Simulation summary

| Formula | Symmetry | Theory | Result |
|---|---|---|---|
| KPaGeO5 | C2/c | r²SCAN shifted to the HSE06 gap | static index of refraction (electronic only) 1.78; electronic dielectric constant 3.16; index of refraction at 589 nm 1.80; long-wavelength birefringence 0.057; optical birefringence at 589 nm 0.060; Vd 43 |
| Ni9GeAs2 | P4/mmm | r²SCAN | mean Bader effective charge QB of Ni 0.01 e; mean Bader effective charge QB of Ge 0.20 e; mean Bader effective charge QB of As -0.16 e |